Compound	Symmetry	Case	Method	Remark	Result
ordered Ta0.2Nb0.8N(001) slab	I4/m	slab thickness = 6.5 Å	GGA-PBEsol	-	surface energy γ 1.71 J/m^2
InAl3C3	P-6m2	-	rSCAN	-	electronic density of states near the Fermi level (within about 0.4 eV) 0.215 states/eV per atom
Ag2InGaSe4	C2	neutral point defect Se_In, 32-atom supercell at +2.4% equibiaxial strain parallel to (110), pure elements as reservoirs	MACE-MPA-0 (machine-learned potential)	-	E_f 2.57 eV
Sn2Pt2SSe7	P3m1	-	vdW-DF-cx	-	electronic density of states near the Fermi level (within about 0.4 eV) 0.162 states/eV per atom
CoMg3ZnO5	Imm2	-	MACE-MPA-0 (machine-learned potential)	-	V/N 9.9 A^3/atom
Mo3WS8	Imm2	neutral S vacancy (site 2 of 4), 24-atom cell	HSE06@PBE	-	calculated widest band gap in the vicinity of the Fermi level 0.713 eV; calculated gap between the highest occupied and lowest unoccupied levels 0.713 eV
InGa4Sb5	R3m	(11-20) surface, 8.9 Å film	GGA-PBE	-	mean nearest-neighbor separation 2.700 Å; separation of the film's two opposite outermost atomic planes 7.827 Å; smallest interatomic separation 2.668 Å
ordered Hf0.75Zr0.25S2	C2/m	point defect Br_S (site 1 of 4), 6.25% Br doping	PBE+D3(BJ)	-	lattice parameter a 24.07 Å; b-axis lattice constant 3.601 Å; cell length c 6.241 Å; average bond length at the dopant site (3 nearest neighbors) 2.763 Å; change in average atomic volume 0.831 %
Hf2Pd(100) slab	I4/mmm	slab thickness = 4.9 Å	GGA-PBEsol	-	surface energy γ 2.29 J/m^2
TiSi3C4	P3m1	point defect N_C (site 4 of 4), on 1 of 16 sublattice sites	LDA	doubtful	net spin magnetic moment per cell 0.248 μB; largest local magnetic moment (spin contribution) 0.046 μB
beta-RuP4	P-1	(001) surface, 18.5 Å film	GGA-PBE	-	IP 5.14 eV
InAl4As4Sb(010) slab	Imm2	slab thickness = 8.2 Å	LDA	-	IP 5.18 eV